{"compound": "the transition state for diffusion of O into the Si-terminated CoSi2(111) surface", "system": "2.0 O atoms/nm², between its most stable site up to 2.58 Å deep and that 2.58 to 5.16 Å deep", "method": "rev-vdW-DF2", "signed vertical distance of O above the clean slab's top atoms [Å]": -2.92, "shortest d(O–Si) [Å]": 1.70, "shortest d(O–Co) [Å]": 1.88, "Bader charge on O [e]": -1.54}
{"compound": "O_Al defect 2.2 Å beneath the Al/Ir-terminated (110) surface of IrAl", "system": "O shifts off the site during geometry optimization", "method": "rev-vdW-DF2", "remark": "metastable, as the impurity lies over 1 eV lower away from the site", "signed vertical distance of O above the clean slab's top atoms [Å]": -1.85, "deviation of the oxygen atom from the regular lattice position [Å]": 1.47, "shortest d(O–Al) [Å]": 1.83, "shortest d(O–Ir) [Å]": 1.98, "Bader charge on O [e]": -1.05, "largest host-lattice atomic displacement u_max [Å]": 0.39}
{"compound": "interstitial O in the subsurface of Si-terminated NiSi2(111)", "system": "2.0 O nm⁻², minimum-energy site for 2.58 Å ≤ depth ≤ 5.16 Å", "method": "rev-vdW-DF2", "remark": "a whole plane shifted sideways, so it may depend on the slab's size", "signed vertical distance of O above the clean slab's top atoms [Å]": -4.95, "shortest d(O–Si) [Å]": 1.69, "shortest d(O–Ni) [Å]": 1.90, "Bader charge on O [e]": -1.57}
{"compound": "O-doped stepped Rh(211) (one dopant atom on the Rh site 2.2 Å below the surface)", "system": "O shifts off the site during geometry optimization", "method": "rev-vdW-DF2", "remark": "metastable, as the impurity lies over 1 eV lower away from the site", "signed vertical distance of O above the clean slab's top atoms [Å]": -3.16, "deviation of the oxygen atom from the regular lattice position [Å]": 0.98, "shortest d(O–Rh) [Å]": 1.98, "Bader charge on O [e]": -0.75, "largest host-lattice atomic displacement u_max [Å]": 0.14}
{"compound": "O replacing one Si atom in the outermost atomic layer of the Si-terminated (112) surface of tetragonal WSi2", "system": "O shifts off the site during geometry optimization", "method": "rev-vdW-DF2", "signed vertical distance of O above the clean slab's top atoms [Å]": 0.31, "deviation of the oxygen atom from the regular lattice position [Å]": 1.91, "shortest d(O–Si) [Å]": 1.65, "shortest d(O–W) [Å]": 2.03, "Bader charge on O [e]": -1.33, "largest host-lattice atomic displacement u_max [Å]": 0.31}
{"compound": "O at a subsurface interstitial site of the Al/Sc-terminated Al3Sc(111) surface", "system": "1.1 O nm⁻², minimum-energy site for 2.15 Å ≤ depth ≤ 4.3 Å", "method": "rev-vdW-DF2", "signed vertical distance of O above the clean slab's top atoms [Å]": -3.17, "shortest d(O–Al) [Å]": 1.86, "shortest d(O–Sc) [Å]": 2.10, "Bader charge on O [e]": -1.78}
{"compound": "O substituting for one Ni atom 1.7 Å beneath the (100) surface of ferromagnetic Ni", "system": "O shifts off the site during geometry optimization", "method": "rev-vdW-DF2", "signed vertical distance of O above the clean slab's top atoms [Å]": 0.71, "deviation of the oxygen atom from the regular lattice position [Å]": 2.40, "shortest d(O–Ni) [Å]": 1.90, "Bader charge on O [e]": -0.92, "change in the slab's magnetic moment [μB]": -0.9, "largest host-lattice atomic displacement u_max [Å]": 0.05}
{"compound": "substitutional O at the Ni site 4.3 Å below the Al-terminated NiAl(100) surface", "system": "O shifts off the site during geometry optimization", "method": "rev-vdW-DF2", "signed vertical distance of O above the clean slab's top atoms [Å]": -2.88, "deviation of the oxygen atom from the regular lattice position [Å]": 1.43, "shortest d(O–Al) [Å]": 1.93, "shortest d(O–Ni) [Å]": 2.25, "Bader charge on O [e]": -1.75, "largest host-lattice atomic displacement u_max [Å]": 0.85}